Simulation summary

Rb3InH6 (space group Fm-3m) by GGA-PBEsol -> C$_{44}$ 0.74 GPa, Poisson's ratio from the Hill-averaged bulk and shear moduli 0.411
Ga$_7$AlN$_4$P$_4$ (space group P3m1, trigonal) by GGA-PBEsol -> C$_{44}$ 53.11 GPa, Poisson's ratio from the Hill-averaged bulk and shear moduli 0.280, calculated Vickers hardness (empirical relation) 8.888 GPa, speed of sound (longitudinal, polycrystalline) 6.402 km s⁻¹, S-wave velocity of the polycrystalline material 3.541 km s⁻¹, θ$_D$^el 472.4 K